We ran transition-state theory on HSE06-D3(BJ)//r²SCAN+rVV10 with a ωB97M-V cluster correction on the etch step (*O)3SiF + HF(g) + H2O(g) → (*O)2SiF2 + *OH + H2O(g) (HF breaking the Si-O back bond, with H2O as the proton's relay) on α-cristobalite SiO$_{2}$(101) slab terminated with F at an areal density of 4.9 nm⁻² (simulation box with 1.63 nm² in-plane area) (remark: r2SCAN+rVV10 missed its lab check on barriers; a lower path may exist) and found that its log base 10 of the per-second reaction rate constant of the adsorbed species at 25 °C is -5.2, its log base 10 of the per-second reaction rate constant of the adsorbed species at 250 °C is 1.7 and its log base 10 of the per-second reaction rate constant of the adsorbed species at 600 °C is 5.3.